Computed values

r2SCAN+rVV10 predicts that a film of CaF₂(111) on ZrS₂(0001) has a work of separation (WoS) of 0.290 J/m2, a shortest nearest-neighbour distance across the interface of 3.24 angstrom and an interfacial dipole of 0.429 eV.